Computed values

According to MACE-MPA-0 (machine-learned potential), indium arsenide has a bulk elastic modulus of 53 GPa. In experiments on InAs (F-43m), the bulk modulus is 60 GPa (zincblende).

According to PET-OMat-S (machine-learned potential), ordered Mo0.5W0.5PO5 (P4mm) has a bulk elastic modulus of 124 GPa.

According to LDA, gallium antimonide has a bulk elastic modulus of 55 GPa. In experiments on GaSb (F-43m), the bulk modulus is 56 GPa (zincblende).

At the r2SCAN level, ordered Sn0.25Si0.25Ge0.5 (P-4m2) shows a bulk elastic modulus of 67 GPa.

According to PBE+D4, HgTe (F-43m) has a bulk elastic modulus of 40 GPa. In experiments on HgTe (F-43m), the bulk modulus is 43 GPa (zincblende).

At the PET-OMat-S (machine-learned potential) level, AuNiSb2 (P-3m1) shows a bulk elastic modulus of 92 GPa.

At the MEAM (force field) level, PtCu5 (C2/m) shows a bulk elastic modulus of 155 GPa.

At the PBEsol level, Si2P2S (Cmc21) shows a bulk elastic modulus of 41 GPa.

According to PET-MAD-S 1.6+D3(BJ) (machine-learned potential), BiSbSeTe2 (R3m) has a bulk elastic modulus of 32 GPa.

According to rigid-ion Morse (force field), Sn2TiSiO8 (Immm) has a bulk elastic modulus of 238 GPa.

At the PET-MAD-S 1.6 (machine-learned potential) level, LaThZn (Ima2) (remark: doubtful: it relaxed to a cell whose proportions differ from the given one's by over 8%) shows a bulk elastic modulus of 47 GPa.

According to PET-MAD-S 1.6 (machine-learned potential), In4PN3 (P-43m) has a bulk elastic modulus of 112 GPa.